- TiN(111), with a full layer of NH in the places of the next N, reaction N-H* + SiH2(NEt2)2 → N-SiH2(NEt2)* + HNEt2 (first ligand exchange), 0.93 nm² cell: r²SCAN+rVV10 (remark: crowded by its periodic images) Bader charge of the reacting H atom at the transition state 0.49 e, Bader charge of the reacting Si atom at the transition state 3.03 e